{"compound": "TaNiAl2", "space_group": "I4/mmm", "method": "MACE-MPA-0 (machine-learned potential)", "remark": "doubtful: it relaxed to a cell whose proportions differ from the given one's by over 8%", "polycrystalline shear modulus in the Voigt-Reuss-Hill approximation [GPa]": 22.02, "Young's modulus E in the Hill approximation [GPa]": 62.99, "elastic stiffness coefficient c11 [GPa]": 168.4, "elastic stiffness coefficient c12 [GPa]": 142.5, "elastic stiffness coefficient c44 [GPa]": 31.40, "Hill-averaged Poisson ratio": 0.430}